HSE06@PBE predicts that CdI2-type MgI2 [P-3m1] has a calculated E_g of 4.47 eV.